Relaxed structures from a DFT study of AlH(CH3)2 adsorbed on Al/Cu-terminated η2-CuAl(001) (axes b < c < a)

They can include metastable forms and reference structures, such as a clean host or a free molecule. Learned potentials proposed many of the starting structures, and made any amorphous part.

A slab (Al61C2Cu55H7), relaxed in rev-vdW-DF2 with the first 80 atoms held:
125
Lattice="11.861 0 0 -5.7262 10.3872 0 0 0 30" pbc="T T F"
Al 3.222 1.439 6
Cu 5.719 1.651 6.026
Al -0.295 3.516 6
Cu 2.202 3.728 6.026
Al 8.048 5.594 6
Cu -1.315 5.806 6.026
Al 4.531 7.671 6
Cu 7.028 7.883 6.026
Al 1.013 9.749 6
Cu 3.511 9.961 6.026
Al 8.217 1.863 6.053
Al 4.699 3.94 6.053
Al 1.182 6.018 6.053
Al -2.335 8.095 6.053
Al 6.008 10.173 6.053
Cu 1.074 1.818 7.314
Cu 9.417 3.895 7.314
Cu 5.9 5.973 7.314
Cu 2.382 8.05 7.314
Cu -1.135 10.128 7.314
Cu 10.333 1.429 7.399
Cu 6.815 3.507 7.399
Cu 3.298 5.584 7.399
Cu -0.219 7.662 7.399
Cu -3.737 9.739 7.399
Al 5.745 1.694 8.638
Al 2.228 3.772 8.638
Al -1.29 5.849 8.638
Al 7.054 7.926 8.638
Al 3.536 10.004 8.638
Al 2.954 0.985 8.86
Al -0.563 3.063 8.86
Al 7.78 5.14 8.86
Al 4.263 7.217 8.86
Al 0.745 9.295 8.86
Al 0.163 0.276 9.083
Al 8.507 2.353 9.083
Al 4.989 4.431 9.083
Al 1.472 6.508 9.083
Al -2.046 8.586 9.083
Cu 7.436 0.541 10.321
Cu 3.919 2.618 10.321
Cu 0.401 4.696 10.321
Cu -3.116 6.773 10.321
Cu 5.227 8.851 10.321
Cu 4.834 0.152 10.406
Cu 1.317 2.229 10.406
Cu -2.201 4.307 10.406
Cu 6.143 6.384 10.406
Cu 2.625 8.462 10.406
Al 9.552 0.107 11.668
Cu 0.189 0.319 11.694
Al 2.686 0.531 11.72
Al 6.035 2.185 11.668
Cu 8.532 2.397 11.694
Al -0.832 2.608 11.72
Al 2.517 4.262 11.668
Cu 5.015 4.474 11.694
Al 7.512 4.686 11.72
Al -1 6.34 11.668
Cu 1.497 6.551 11.694
Al 3.995 6.763 11.72
Al -4.518 8.417 11.668
Cu -2.02 8.629 11.694
Al 0.477 8.841 11.72
Cu 7.404 0.486 12.982
Cu 3.886 2.564 12.982
Cu 0.369 4.641 12.982
Cu -3.148 6.718 12.982
Cu 5.195 8.796 12.982
Cu 4.802 0.097 13.067
Cu 1.284 2.175 13.067
Cu -2.233 4.252 13.067
Cu 6.111 6.33 13.067
Cu 2.593 8.407 13.067
Al 0.214 0.362 14.305
Al 8.557 2.44 14.305
Al 5.04 4.517 14.305
Al 1.523 6.595 14.305
Al -1.995 8.672 14.305
Al 5.786 1.766 14.529
Al 2.269 3.833 14.53
Al -1.257 5.914 14.535
Al 7.092 7.987 14.53
Al 3.57 10.062 14.567
Al 2.987 1.039 14.749
Al 7.806 5.184 14.73
Al 4.306 7.239 14.73
Al 0.745 9.348 14.741
Al -0.535 3.106 14.768
Cu 6.747 3.37 16.069
Cu 3.205 5.448 16.069
Cu -0.296 7.515 16.077
Cu -3.806 9.595 16.056
Cu 7.697 0.971 16.153
Cu 10.214 1.306 16.152
Cu 4.186 3.063 16.181
Cu 0.645 5.123 16.175
Cu -2.853 7.22 16.18
Cu 5.474 9.291 16.151
Al 0.648 1.028 17.025
Al 5.411 5.153 17.109
Al 1.9 7.233 17.15
Al -1.613 9.307 17.117
Cu 7.853 5.327 17.221
Cu 4.354 7.372 17.225
Cu 0.839 9.449 17.24
Cu 3.073 1.149 17.254
Al 5.541 1.307 17.307
Cu -0.484 3.21 17.29
Al 2.007 3.399 17.322
Al -1.557 5.415 17.291
Al 6.813 7.568 17.315
Al 8.809 3.055 17.392
Al 3.317 9.627 17.439
Al 10.25 1.438 18.899
H 3.719 10.282 18.956
H 7.715 3.146 19.29
C 8.568 2.506 19.581
H 8.091 1.621 20.036
H 0.428 0.488 20.197
C -0.372 1.212 20.42
H 9.096 3.088 20.356
H 0.109 2.168 20.677
H 10.938 0.842 21.3

A slab (Al61C2Cu55H7), relaxed in rev-vdW-DF2 with the first 80 atoms held:
125
Lattice="11.861 0 0 -5.7262 10.3872 0 0 0 30" pbc="T T F"
Al 3.222 1.439 6
Cu 5.719 1.651 6.026
Al -0.295 3.516 6
Cu 2.202 3.728 6.026
Al 8.048 5.594 6
Cu -1.315 5.806 6.026
Al 4.531 7.671 6
Cu 7.028 7.883 6.026
Al 1.013 9.749 6
Cu 3.511 9.961 6.026
Al 8.217 1.863 6.053
Al 4.699 3.94 6.053
Al 1.182 6.018 6.053
Al -2.335 8.095 6.053
Al 6.008 10.173 6.053
Cu 1.074 1.818 7.314
Cu 9.417 3.895 7.314
Cu 5.9 5.973 7.314
Cu 2.382 8.05 7.314
Cu -1.135 10.128 7.314
Cu 10.333 1.429 7.399
Cu 6.815 3.507 7.399
Cu 3.298 5.584 7.399
Cu -0.219 7.662 7.399
Cu -3.737 9.739 7.399
Al 5.745 1.694 8.638
Al 2.228 3.772 8.638
Al -1.29 5.849 8.638
Al 7.054 7.926 8.638
Al 3.536 10.004 8.638
Al 2.954 0.985 8.86
Al -0.563 3.063 8.86
Al 7.78 5.14 8.86
Al 4.263 7.217 8.86
Al 0.745 9.295 8.86
Al 0.163 0.276 9.083
Al 8.507 2.353 9.083
Al 4.989 4.431 9.083
Al 1.472 6.508 9.083
Al -2.046 8.586 9.083
Cu 7.436 0.541 10.321
Cu 3.919 2.618 10.321
Cu 0.401 4.696 10.321
Cu -3.116 6.773 10.321
Cu 5.227 8.851 10.321
Cu 4.834 0.152 10.406
Cu 1.317 2.229 10.406
Cu -2.201 4.307 10.406
Cu 6.143 6.384 10.406
Cu 2.625 8.462 10.406
Al 9.552 0.107 11.668
Cu 0.189 0.319 11.694
Al 2.686 0.531 11.72
Al 6.035 2.185 11.668
Cu 8.532 2.397 11.694
Al -0.832 2.608 11.72
Al 2.517 4.262 11.668
Cu 5.015 4.474 11.694
Al 7.512 4.686 11.72
Al -1 6.34 11.668
Cu 1.497 6.551 11.694
Al 3.995 6.763 11.72
Al -4.518 8.417 11.668
Cu -2.02 8.629 11.694
Al 0.477 8.841 11.72
Cu 7.404 0.486 12.982
Cu 3.886 2.564 12.982
Cu 0.369 4.641 12.982
Cu -3.148 6.718 12.982
Cu 5.195 8.796 12.982
Cu 4.802 0.097 13.067
Cu 1.284 2.175 13.067
Cu -2.233 4.252 13.067
Cu 6.111 6.33 13.067
Cu 2.593 8.407 13.067
Al 0.214 0.362 14.305
Al 8.557 2.44 14.305
Al 5.04 4.517 14.305
Al 1.523 6.595 14.305
Al -1.995 8.672 14.305
Al 5.778 1.76 14.531
Al 2.27 3.842 14.53
Al 7.088 7.989 14.53
Al 3.578 10.064 14.535
Al -1.255 5.906 14.567
Al 2.985 1.04 14.749
Al -0.516 3.088 14.741
Al 7.778 5.188 14.73
Al 4.289 7.261 14.731
Al 0.769 9.341 14.767
Cu 10.242 1.292 16.077
Cu 6.741 3.36 16.068
Cu 3.211 5.458 16.069
Cu -3.829 9.609 16.056
Cu 7.693 0.961 16.175
Cu 4.179 3.068 16.181
Cu 0.652 5.132 16.154
Cu -2.849 7.202 16.151
Cu -0.269 7.498 16.154
Cu 5.492 9.297 16.18
Al -1.621 9.374 17.024
Al 0.587 1.003 17.117
Al 8.935 3.079 17.149
Al 5.418 5.149 17.109
Cu -0.473 3.22 17.24
Cu 7.872 5.295 17.225
Cu 4.392 7.371 17.222
Cu 3.04 1.168 17.254
Al 5.526 1.321 17.322
Al 1.987 3.406 17.307
Al 6.856 7.543 17.315
Cu 0.837 9.436 17.288
Al 3.286 9.56 17.29
Al -1.513 5.476 17.44
Al 1.941 7.112 17.392
Al -0.171 7.593 18.898
H -1.135 6.143 18.957
H 2.546 6.197 19.292
C 1.576 6.64 19.584
H 1.03 5.797 20.042
H -1.996 8.925 20.181
H 1.835 7.383 20.356
C -0.976 8.576 20.41
H -0.374 9.46 20.665
H -1.036 7.919 21.293

A slab (Al61C2Cu55H7), relaxed in rev-vdW-DF2 with the first 80 atoms held:
125
Lattice="11.861 0 0 -5.7262 10.3872 0 0 0 30" pbc="T T F"
Al 3.222 1.439 6
Cu 5.719 1.651 6.026
Al -0.295 3.516 6
Cu 2.202 3.728 6.026
Al 8.048 5.594 6
Cu -1.315 5.806 6.026
Al 4.531 7.671 6
Cu 7.028 7.883 6.026
Al 1.013 9.749 6
Cu 3.511 9.961 6.026
Al 8.217 1.863 6.053
Al 4.699 3.94 6.053
Al 1.182 6.018 6.053
Al -2.335 8.095 6.053
Al 6.008 10.173 6.053
Cu 1.074 1.818 7.314
Cu 9.417 3.895 7.314
Cu 5.9 5.973 7.314
Cu 2.382 8.05 7.314
Cu -1.135 10.128 7.314
Cu 10.333 1.429 7.399
Cu 6.815 3.507 7.399
Cu 3.298 5.584 7.399
Cu -0.219 7.662 7.399
Cu -3.737 9.739 7.399
Al 5.745 1.694 8.638
Al 2.228 3.772 8.638
Al -1.29 5.849 8.638
Al 7.054 7.926 8.638
Al 3.536 10.004 8.638
Al 2.954 0.985 8.86
Al -0.563 3.063 8.86
Al 7.78 5.14 8.86
Al 4.263 7.217 8.86
Al 0.745 9.295 8.86
Al 0.163 0.276 9.083
Al 8.507 2.353 9.083
Al 4.989 4.431 9.083
Al 1.472 6.508 9.083
Al -2.046 8.586 9.083
Cu 7.436 0.541 10.321
Cu 3.919 2.618 10.321
Cu 0.401 4.696 10.321
Cu -3.116 6.773 10.321
Cu 5.227 8.851 10.321
Cu 4.834 0.152 10.406
Cu 1.317 2.229 10.406
Cu -2.201 4.307 10.406
Cu 6.143 6.384 10.406
Cu 2.625 8.462 10.406
Al 9.552 0.107 11.668
Cu 0.189 0.319 11.694
Al 2.686 0.531 11.72
Al 6.035 2.185 11.668
Cu 8.532 2.397 11.694
Al -0.832 2.608 11.72
Al 2.517 4.262 11.668
Cu 5.015 4.474 11.694
Al 7.512 4.686 11.72
Al -1 6.34 11.668
Cu 1.497 6.551 11.694
Al 3.995 6.763 11.72
Al -4.518 8.417 11.668
Cu -2.02 8.629 11.694
Al 0.477 8.841 11.72
Cu 7.404 0.486 12.982
Cu 3.886 2.564 12.982
Cu 0.369 4.641 12.982
Cu -3.148 6.718 12.982
Cu 5.195 8.796 12.982
Cu 4.802 0.097 13.067
Cu 1.284 2.175 13.067
Cu -2.233 4.252 13.067
Cu 6.111 6.33 13.067
Cu 2.593 8.407 13.067
Al 0.214 0.362 14.305
Al 8.557 2.44 14.305
Al 5.04 4.517 14.305
Al 1.523 6.595 14.305
Al -1.995 8.672 14.305
Al 5.783 1.775 14.537
Al 7.104 8.003 14.534
Al 3.575 10.072 14.531
Al 2.268 3.8 14.575
Al -1.278 5.904 14.563
Al -0.549 3.086 14.705
Al 3.013 1.021 14.758
Al 7.785 5.208 14.756
Al 4.293 7.275 14.759
Al 0.781 9.348 14.759
Cu 10.25 1.292 16.038
Cu 6.752 3.376 16.082
Cu 0.656 5.119 16.077
Cu 3.212 5.453 16.07
Cu -0.299 7.525 16.075
Cu -3.823 9.622 16.084
Cu 7.697 1.002 16.194
Cu 4.158 3.104 16.24
Cu -2.819 7.228 16.231
Cu 5.497 9.303 16.19
Al 0.593 1.042 17.144
Al 8.973 3.11 17.138
Al 5.455 5.187 17.086
Al 1.901 7.248 17.091
Al -1.618 9.35 17.109
Cu -0.473 3.208 17.165
Cu 3.023 1.202 17.268
Al 5.504 1.338 17.315
Cu 7.929 5.312 17.265
Cu 4.364 7.386 17.264
Al 6.849 7.554 17.318
Cu 0.837 9.473 17.261
Al 3.314 9.635 17.312
Al -1.422 5.534 17.503
Al 1.986 3.5 17.555
H -0.722 5.682 19.118
H 3.101 4.596 19.185
Al -0.007 4.041 19.334
C 2.121 4.315 19.611
H 1.826 5.265 20.101
H 2.316 3.568 20.396
C -0.611 3.44 21.102
H -1.711 3.432 21.15
H -0.261 2.415 21.306
H -0.241 4.091 21.909

A slab (Al61C2Cu55H7), relaxed in rev-vdW-DF2 with the first 80 atoms held:
125
Lattice="11.861 0 0 -5.7262 10.3872 0 0 0 30" pbc="T T F"
Al 3.222 1.439 6
Cu 5.719 1.651 6.026
Al -0.295 3.516 6
Cu 2.202 3.728 6.026
Al 8.048 5.594 6
Cu -1.315 5.806 6.026
Al 4.531 7.671 6
Cu 7.028 7.883 6.026
Al 1.013 9.749 6
Cu 3.511 9.961 6.026
Al 8.217 1.863 6.053
Al 4.699 3.94 6.053
Al 1.182 6.018 6.053
Al -2.335 8.095 6.053
Al 6.008 10.173 6.053
Cu 1.074 1.818 7.314
Cu 9.417 3.895 7.314
Cu 5.9 5.973 7.314
Cu 2.382 8.05 7.314
Cu -1.135 10.128 7.314
Cu 10.333 1.429 7.399
Cu 6.815 3.507 7.399
Cu 3.298 5.584 7.399
Cu -0.219 7.662 7.399
Cu -3.737 9.739 7.399
Al 5.745 1.694 8.638
Al 2.228 3.772 8.638
Al -1.29 5.849 8.638
Al 7.054 7.926 8.638
Al 3.536 10.004 8.638
Al 2.954 0.985 8.86
Al -0.563 3.063 8.86
Al 7.78 5.14 8.86
Al 4.263 7.217 8.86
Al 0.745 9.295 8.86
Al 0.163 0.276 9.083
Al 8.507 2.353 9.083
Al 4.989 4.431 9.083
Al 1.472 6.508 9.083
Al -2.046 8.586 9.083
Cu 7.436 0.541 10.321
Cu 3.919 2.618 10.321
Cu 0.401 4.696 10.321
Cu -3.116 6.773 10.321
Cu 5.227 8.851 10.321
Cu 4.834 0.152 10.406
Cu 1.317 2.229 10.406
Cu -2.201 4.307 10.406
Cu 6.143 6.384 10.406
Cu 2.625 8.462 10.406
Al 9.552 0.107 11.668
Cu 0.189 0.319 11.694
Al 2.686 0.531 11.72
Al 6.035 2.185 11.668
Cu 8.532 2.397 11.694
Al -0.832 2.608 11.72
Al 2.517 4.262 11.668
Cu 5.015 4.474 11.694
Al 7.512 4.686 11.72
Al -1 6.34 11.668
Cu 1.497 6.551 11.694
Al 3.995 6.763 11.72
Al -4.518 8.417 11.668
Cu -2.02 8.629 11.694
Al 0.477 8.841 11.72
Cu 7.404 0.486 12.982
Cu 3.886 2.564 12.982
Cu 0.369 4.641 12.982
Cu -3.148 6.718 12.982
Cu 5.195 8.796 12.982
Cu 4.802 0.097 13.067
Cu 1.284 2.175 13.067
Cu -2.233 4.252 13.067
Cu 6.111 6.33 13.067
Cu 2.593 8.407 13.067
Al 0.214 0.362 14.305
Al 8.557 2.44 14.305
Al 5.04 4.517 14.305
Al 1.523 6.595 14.305
Al -1.995 8.672 14.305
Al 5.788 1.775 14.51
Al -1.253 5.917 14.521
Al 7.09 7.991 14.545
Al 3.582 10.067 14.527
Al 2.258 3.824 14.553
Al -0.571 3.112 14.725
Al 7.808 5.188 14.74
Al 0.78 9.336 14.745
Al 3.02 1.025 14.777
Al 4.288 7.265 14.751
Cu 10.258 1.281 16.069
Cu 6.715 3.381 16.055
Cu 3.238 5.426 16.076
Cu -0.306 7.521 16.062
Cu -3.816 9.615 16.084
Cu 7.708 0.962 16.157
Cu 4.147 3.061 16.173
Cu 0.653 5.126 16.151
Cu -2.866 7.212 16.18
Cu 5.502 9.289 16.199
Al 8.903 3.055 17.119
Al 1.904 7.207 17.099
Al -1.628 9.293 17.138
Al 0.609 1.031 17.151
Al 5.536 1.255 17.227
Cu -0.505 3.218 17.217
Cu 7.864 5.281 17.236
Cu 3.06 1.17 17.314
Al -1.523 5.454 17.293
Cu 4.357 7.353 17.251
Al 6.8 7.485 17.298
Cu 0.846 9.422 17.252
Al 3.312 9.6 17.3
Al 5.369 5.047 17.387
Al 1.941 3.474 17.472
H 5.031 4.364 18.934
Al 4.027 2.944 19.021
H 1.409 4.661 19.272
C 2.266 4.038 19.582
H 2.937 4.762 20.077
H 1.867 3.334 20.329
H 5.618 1.726 20.654
C 4.594 2.124 20.723
H 3.931 1.283 20.982
H 4.569 2.857 21.546

A slab (Al61C2Cu55H7), relaxed in rev-vdW-DF2 with the first 80 atoms held:
125
Lattice="11.861 0 0 -5.7262 10.3872 0 0 0 30" pbc="T T F"
Al 3.222 1.439 6
Cu 5.719 1.651 6.026
Al -0.295 3.516 6
Cu 2.202 3.728 6.026
Al 8.048 5.594 6
Cu -1.315 5.806 6.026
Al 4.531 7.671 6
Cu 7.028 7.883 6.026
Al 1.013 9.749 6
Cu 3.511 9.961 6.026
Al 8.217 1.863 6.053
Al 4.699 3.94 6.053
Al 1.182 6.018 6.053
Al -2.335 8.095 6.053
Al 6.008 10.173 6.053
Cu 1.074 1.818 7.314
Cu 9.417 3.895 7.314
Cu 5.9 5.973 7.314
Cu 2.382 8.05 7.314
Cu -1.135 10.128 7.314
Cu 10.333 1.429 7.399
Cu 6.815 3.507 7.399
Cu 3.298 5.584 7.399
Cu -0.219 7.662 7.399
Cu -3.737 9.739 7.399
Al 5.745 1.694 8.638
Al 2.228 3.772 8.638
Al -1.29 5.849 8.638
Al 7.054 7.926 8.638
Al 3.536 10.004 8.638
Al 2.954 0.985 8.86
Al -0.563 3.063 8.86
Al 7.78 5.14 8.86
Al 4.263 7.217 8.86
Al 0.745 9.295 8.86
Al 0.163 0.276 9.083
Al 8.507 2.353 9.083
Al 4.989 4.431 9.083
Al 1.472 6.508 9.083
Al -2.046 8.586 9.083
Cu 7.436 0.541 10.321
Cu 3.919 2.618 10.321
Cu 0.401 4.696 10.321
Cu -3.116 6.773 10.321
Cu 5.227 8.851 10.321
Cu 4.834 0.152 10.406
Cu 1.317 2.229 10.406
Cu -2.201 4.307 10.406
Cu 6.143 6.384 10.406
Cu 2.625 8.462 10.406
Al 9.552 0.107 11.668
Cu 0.189 0.319 11.694
Al 2.686 0.531 11.72
Al 6.035 2.185 11.668
Cu 8.532 2.397 11.694
Al -0.832 2.608 11.72
Al 2.517 4.262 11.668
Cu 5.015 4.474 11.694
Al 7.512 4.686 11.72
Al -1 6.34 11.668
Cu 1.497 6.551 11.694
Al 3.995 6.763 11.72
Al -4.518 8.417 11.668
Cu -2.02 8.629 11.694
Al 0.477 8.841 11.72
Cu 7.404 0.486 12.982
Cu 3.886 2.564 12.982
Cu 0.369 4.641 12.982
Cu -3.148 6.718 12.982
Cu 5.195 8.796 12.982
Cu 4.802 0.097 13.067
Cu 1.284 2.175 13.067
Cu -2.233 4.252 13.067
Cu 6.111 6.33 13.067
Cu 2.593 8.407 13.067
Al 0.214 0.362 14.305
Al 8.557 2.44 14.305
Al 5.04 4.517 14.305
Al 1.523 6.595 14.305
Al -1.995 8.672 14.305
Al 2.272 3.84 14.532
Al -1.251 5.917 14.541
Al 7.092 7.998 14.537
Al 3.583 10.069 14.526
Al 5.761 1.745 14.56
Al 2.95 1.044 14.741
Al -0.536 3.115 14.756
Al 7.813 5.194 14.76
Al 4.3 7.267 14.757
Al 0.798 9.327 14.755
Cu 7.671 0.978 16.103
Cu 10.245 1.29 16.079
Cu 6.736 3.365 16.072
Cu 3.216 5.452 16.072
Cu -0.297 7.534 16.072
Cu -3.81 9.6 16.079
Cu 4.195 3.061 16.198
Cu 0.665 5.136 16.178
Cu -2.847 7.229 16.197
Cu 5.483 9.303 16.205
Al 0.599 1.005 17.117
Al 8.934 3.082 17.111
Al 5.418 5.159 17.119
Al 1.89 7.225 17.14
Al -1.584 9.35 17.137
Cu 3.06 1.15 17.238
Cu -0.466 3.225 17.26
Al 2.015 3.389 17.314
Cu 7.878 5.305 17.264
Al -1.51 5.473 17.321
Cu 4.349 7.384 17.264
Al 6.823 7.547 17.312
Cu 0.86 9.461 17.273
Al 3.284 9.628 17.317
Al 5.545 1.38 17.484
H 6.042 1.646 19.102
Al 6.972 0.163 19.53
H 9.187 1.656 19.57
C 8.679 0.922 20.217
H 9.417 0.136 20.449
H -0.933 9.471 20.461
C 0.117 9.525 20.789
H 0.484 8.491 20.889
H 8.451 1.434 21.168
H 0.137 9.985 21.791
